First-principles data

## Sr4BiAsO in I4mm
r2SCAN+rVV10 results
volumetric mass density: 5.23 g/cc
energy relative to competing phases: -1 meV/atom
cohesive energy (E_coh): 4.13 eV atom⁻¹

## K2SrF4 in Pbam
r²SCAN results
volumetric mass density: 3.04 g/cc
energy relative to competing phases: 42 meV/atom
cohesive energy (E_coh): 4.45 eV atom⁻¹

## LiNbO3-type manganese metastannate
r2SCAN+U results
volumetric mass density: 6.23 g/cc
energy relative to competing phases: 14 meV/atom

## Lu3Fe2Si3 in Cmcm
r²SCAN results
volumetric mass density: 8.59 g/cc
energy relative to competing phases: 7 meV/atom
cohesive energy (E_coh): 5.19 eV atom⁻¹
electronic DOS g(E_F): 0.33 per eV per atom

## Mg2HgZn2Se5 in I-4m2
r2SCAN+rVV10 results
volumetric mass density: 5.13 g/cc
energy relative to competing phases: 29 meV/atom
cohesive energy (E_coh): 3.07 eV atom⁻¹

## SrCoF5 in P2_1/c
r2SCAN+U results
volumetric mass density: 4.36 g/cc
energy relative to competing phases: -29 meV/atom

## MnSc2Se2S2 in Imma
r²SCAN results
volumetric mass density: 3.81 g/cc
energy relative to competing phases: 6 meV/atom
cohesive energy (E_coh): 4.96 eV atom⁻¹

## TiCuGe in Pnma
r²SCAN results
volumetric mass density: 7.09 g/cc
energy relative to competing phases: 22 meV/atom
cohesive energy (E_coh): 4.61 eV atom⁻¹
electronic DOS g(E_F): 0.59 per eV per atom